Computed values

Within GGA-PBEsol, CsRbKSb (F-43m, #216) is found to have a lattice constant a of 8.645 Å, a density of 3.899 g/cm³ and a mean distance to the nearest neighbour of 3.743 Å. LaYInZn (F-43m, #216) was studied in mBEEF, where its calculated band gap equals 0.0 eV. MgIn₂GeN₄ (I-42m, #121) (-1% (100) biaxial strain) was studied in PET-OMAD-S (machine-learned potential) (remark: without LO-TO splitting), where its highest zone-center phonon frequency equals 674 cm-1. Within GGA-PBEsol, Ba₂PtO₄ (Cmmm, #65) (remark: without LO-TO splitting) is found to have a highest zone-center phonon frequency of 518 cm-1. Within r²SCAN, Sc₂GeSb (R-3m, #166) (remark: without LO-TO splitting) is found to have a highest zone-center phonon frequency of 244 cm-1. Within GGA-PBEsol, MgZnTl2F6 (Fm-3m) is found to have a shear modulus (Hill average) of 34.22 GPa, a Young's modulus (Hill average) of 89.84 GPa, a highest zone-centre vibration of the computed cell of 458.7 cm⁻¹, an energy of mixing from MgTlF3 and ZnTlF3 in the Pm-3m structure of 1.403 meV/atom, a Poisson's ratio (Hill average) of 0.313 and a longitudinal speed of sound in a polycrystal of 4.119 km/s. Within PBEsol+DMFT, V2CSe2 (R-3m) (on the lattice of Nb2CSe2) is found to have a largest lasting moment of a d shell in the paramagnet of 0.161 μB, a largest instantaneous moment of a d shell of 1.796 μB and a mass enhancement of the quasiparticles of 1.230. Sr₂AuAs (R3m, #160) was studied in r²SCAN, where its hole mass (harmonic mean over directions) equals 1.351 m_e and its energy relative to the Fm-3m structure equals 79.98 meV/atom. KHI₂ (P6₃/mmc, #194) was studied in HSEsol, where its calculated band gap equals 4.7 eV. Within r²SCAN, Be₆S₅O (P31m, #157) (-0.8% (0001) biaxial strain) is found to have an energy relative to the unstrained cell of 1.417 meV/atom and a mean in-plane stress, positive in tension of -2.228 GPa. ScZn₂ (P-62m, #189) was studied in BEEF-vdW, where its formation energy equals -0.3 eV/atom. Within rev-vdW-DF2, Ti₃Pt₂NiGa₃ (P-62m, #189) (remark: doubtful: it includes the strain energy of another functional's geometry) is found to have a formation energy of -0.8 eV/atom.